Q: What does GGA-PBEsol give for a nanosheet of BiSbSeTe2 in #12 (2 layers)?
A: The computed bandgap energy is 0.37 eV.

Q: What does PET-OMat-S (machine-learned potential) give for the (100) surface of AlWMo in I4mm (6.5 Å film)?
A: The surface energy per unit area is 2.73 J m-2.

Task: estimate the GGA-PBEsol result for α-CdSO4(100) (16.3 Å film).
Answer: avg. NN distance rNN 1.609 Å, height difference between the highest and lowest nuclei in the film 15.40 Å and smallest interatomic separation 1.472 Å

Q: What does GGA-PBE give for Al2GeSiO7 in #8 (remark: doubtful: it includes the strain energy of another functional's geometry)?
A: The E_form is -2.40 eV atom⁻¹.

Q: What does r²SCAN give for a Pt-for-Ni substitution (9-fold site) in Ni2Al5 in #194 (1 in 8)?
A: The a-axis lattice constant is 7.864 Å, the lattice parameter c is 7.417 Å, the mean dopant–neighbour distance over the 9 closest atoms is 2.537 Å and the volume change per atom is 2.567 %.

Q: What does GGA-PBE give for a neutral Ta vacancy in TaNbO5 in Pm (28-atom cell)?
A: The average outward relaxation of the first-neighbor shell around the defect is 0.132 Å and the largest displacement of a host atom is 0.586 Å.

Task: estimate the GGA-PBEsol result for theta-Al2O3(001) (10.9 Å film).
Answer: surface energy per unit area 1.67 J m-2
Experiment gives Al2O3 (phase not stated) a mean surface energy of 0.905 J/m² (polycrystal).

Q: What does LDA give for Ti6CN5 in C2/m (remark: doubtful: it includes the strain energy of another functional's geometry)?
A: The E_form is -2.04 eV atom⁻¹.

Q: What does r²SCAN give for the (11-20) surface of HfTaNb2N4 in P3m1 (4.5 Å film)?
A: The electron work function is 4.05 eV.

Q: What does PBE+D3(BJ) give for a sheet of WMoS3Se in Cm (2 layers) (remark: doubtful)?
A: The conduction band minimum below the vacuum level is 3.71 eV.

Task: estimate the GGA-PBE result for TiMoC2(10-10) in #166 (3.5 Å film).
Answer: surface energy per unit area 2.62 J m-2

Task: estimate the GGA-PBE result for CoNiB2(010) in #38 (5.8 Å film).
Answer: electron work function 4.92 eV

Q: What does PBE+D3(BJ) give for a nanosheet of Bi3SbTe6 in #8 (1 layer)?
A: The avg. NN distance rNN is 3.051 Å, the thickness excluding van der Waals radii is 7.555 Å, the a-axis lattice constant is 4.312 Å and the cell length b is 7.479 Å.

Task: estimate the PBE+D3(BJ) result for Se2S in #1.
Answer: ρ_calc 4.403 g/cm^3, avg. NN distance rNN 2.268 Å, average distance d_avg from Se to the 2 nearest atoms 2.351 Å and average distance d_avg from S to the 2 nearest atoms 2.269 Å

Task: estimate the PET-OMat-S (machine-learned potential) result for HfWO4 in #14 (remark: without LO-TO splitting).
Answer: top zone-centre optical mode 755 1/cm

Q: What does GGA-PBEsol give for CuPt-ordered InAlP2(11-20) (4.0 Å film)?
A: The avg. NN distance rNN is 2.353 Å, the height difference between the highest and lowest nuclei in the film is 2.634 Å and the smallest interatomic separation is 2.300 Å.